First-principles data

a free-standing (-111) film of 6 cation layers cut from monoclinic (P21/c) Hf0.5Zr0.5O2 (Hf and Zr in alternate planes, bare, doped with 1 La for Hf and 1 F for O per 44 Å² cell, dopants in the outermost cation layer) was studied in r2SCAN+rVV10 (remark: not checked against measurements), where its solution energy (taking up hexagonal La2O3 and HF and giving off monoclinic HfO2 and H2O) equals -2.421 eV per La and its change on doping in the vacuum-level step (face near the dopants minus far face) equals -0.91 eV.
a slab model of the monoclinic ZrO<sub>2</sub> (111) surface (P21/c, free-standing, 6 cation layers) (bare, doped with 2 La for Zr and 1 O vacancy per 49 Å² cell, dopants in the middle layers) was studied in one-shot HSE06 on r2SCAN+rVV10 orbitals and geometries (remark: not checked against measurements), where its solution energy (taking up hexagonal La2O3 and giving off monoclinic ZrO2) equals 0.745 eV per La.
a slab model of the tetragonal HfO<sub>2</sub> (101) surface (P42/nmc, free-standing, 6 cation layers) (indexed on a 3.6 × 3.6 × 5.2 Å cell, with 2 H2O taken up on each face, doped with 2 La for Hf and 1 O vacancy per 45 Å² cell, dopants in the outermost cation layer at the face with the lower vacuum level before doping) was studied in r2SCAN on r2SCAN+rVV10 geometries (remark: not checked against measurements; includes the doped film's leaving its phase; includes a lasting rearrangement of the host), where its solution energy (taking up hexagonal La2O3 and giving off monoclinic HfO2) equals -0.759 eV per La.